Calculated properties

GaAuBrI<sub>3</sub> (No. 1), isolated sheet, 1L nanosheet
functional: PET-OMat-S+D3(BJ) (machine-learned potential)
formation energy: -0.54 eV per atom

NiCu2Al (R3m)
functional: LDA
density of states within about 0.2 eV of the Fermi level: 0.437 states/eV per atom
mean Fermi velocity: 5.504 10⁵ m/s

Y<sub>6</sub>As<sub>3</sub>TeS<sub>2</sub> (No. 12), neutral As-site vacancy (site 1 of 2), supercell size: 36 atoms
functional: r2SCAN+SOC
density of states within about 0.4 eV of the Fermi level: 0.380 states/eV per atom

MoWTa<sub>4</sub> (110) surface (No. 123), film 4.5 angstroms in thickness
functional: r2SCAN
mean distance to the nearest neighbour: 2.611 Å
distance between the film's outermost nuclei: 2.166 Å
shortest distance between two atoms: 2.603 Å

Ni<sub>2</sub>IrTiGe<sub>2</sub> (No. 99)
functional: r2SCAN
volume: 13.5 Å³ per atom

Eu<sub>2</sub>PI (No. 166), neutral Eu-site vacancy, supercell size: 28 atoms
functional: PBEsol
remark: doubtful: the average over energy may be far from the value at the Fermi level itself, and can even change the other way
density of states within about 0.4 eV of the Fermi level: 3.547 states/eV per atom

Al<sub>3</sub>BN<sub>2</sub>P<sub>2</sub> (No. 115), neutral N-site vacancy, supercell size: 64 atoms
functional: PBEsol
remark: doubtful: the result may have an error that comes from the set-up or the analysis
largest spin moment on one atom: 0.053 μB

Ga<sub>2</sub>Co<sub>3</sub>Fe (No. 164), Mn replacing Fe, doped with 25% manganese
functional: r2SCAN
density of states within about 0.4 eV of the Fermi level: 0.483 states/eV per atom
spin polarisation near the Fermi level: -1.18 %
net spin moment of the cell: 21.64 μB
largest spin moment on one atom: 3.031 μB